Crystal & Case & Method & Remark & Migration barrier in the easiest direction minus the bulk's, plus the segregation energy [eV] \\
\hline
diffusion of the Si self-interstitial along the coincidence interface of tetragonal MoSi2(110) with Ru(0001) & 7:19 coincidence cell, rotation angle 4.2°, Ru strained by 1.6% and 1.3% & DFT (PBEsol) & the same calculation in r2SCAN missed its lab check; an idealized interface; metastable, as the host can rebuild around the defect; the defect probably lies lower away from the interface & -2.20 \\
Rh self-interstitial diffusion along the Σ3 (112)[1$\bar{1}$0] symmetric tilt GB in CsCl-type RhAl & - & r2SCAN meta-GGA & not checked against measurements & -2.26 \\
diffusion of the pair of substitutional Co and a vacancy on Si sites along the (114)[1-10] symmetric tilt grain boundary in C11b MoSi2 & - & DFT (PBEsol) & not checked against measurements; may be too low, as the bulk's cell is small & -4.05 \\
diffusion of the Si vacancy along the coincidence interface of tetragonal MoSi2(110) with bcc Ta(110) & 3:7 coincidence cell, rotation angle 24.7°, Ta strained by 1.4% and -3.1% & DFT (PBEsol) & the same calculation in r2SCAN missed its lab check; an idealized interface & 0.07 \\